Simulation summary

r²SCAN gives ScRhSi2 (space group Pnma, orthorhombic) a volumetric mass density of 5.61 g/cc, a signed distance to the hull of all other phases (positive above) of -40 meV atom⁻¹, an atomization energy per atom of 5.65 eV atom⁻¹ and a density of states at the Fermi level of 0.17 per eV per atom. In experiments on it, the density is 5.62 g/cm³ (ordered YZn3 type, from lattice constants, X-ray diffraction).

r²SCAN gives Zr3Cu4Ge4 (space group Immm, orthorhombic) a volumetric mass density of 7.86 g/cc, a signed distance to the hull of all other phases (positive above) of 16 meV atom⁻¹, an atomization energy per atom of 4.90 eV atom⁻¹ and a density of states at the Fermi level of 0.44 per eV per atom.